First-principles data

DFT-r2SCAN predicts that a neutral In interstitial in YRuIn3 (Pm-3m) (30-atom cell, from the pure elements) has a formation energy of 2.88 eV.
DFT-r2SCAN gives B1 NbC a lattice constant a of 4.481 Å. Experiment gives it a = 4.469 Å (face-centred cubic).
DFT-PBEsol gives the La2 N3 O1 Ta1(100) surface (Immm) (slab thickness = 4.0 Å) an electron affinity of 1.81 eV.
DFT-HSE06 gives C2 Ge1 Si8 Sn5 (Amm2) (remark: doubtful: it includes the strain energy of another functional's geometry) an energy of mixing from Si4CGe3 and Si4CSn3 in the Pmm2 structure of 32.34 meV/atom.